Crystal; Space group; Case; Method; Result
MgGeO2; R-3m; -; SevenNet-0 (machine-learned potential); formation energy -1.57 eV per atom
AlMo2N; P63/mmc; on the lattice of Ti2AlN; PBE; calculated band gap 0.00 eV